compound & space group & case & functional & distance from the Li atom to its nearest neighbour, Sb (charge -1) [Å] & displacement of the Li atom from the lattice site (charge -1) [Å] \\
\hline
ordered Ga$_{0.5}$Al$_{0.5}$Sb & #115 & Li on the Ga site, alloy with an ordered atomic arrangement & HSE & 2.60 & 0.02 \\